DFT results

Crystal & System & Theory & Remark & ΔE/A [meV/Å²] \\
\hline
heterobilayer with PtSe$_2$ on top of polar CuBiP$_2$Se$_6$ & √3×√3 on 1×1 cells, rotated by 30°, the polar layer strained to fit, as the polar layer's dipole switches from away from PtSe2 to toward it & HSE06-D3(BJ) on r2SCAN+rVV10 geometries & not checked against measurements; probably too large, from the D3 term & -2.05 \\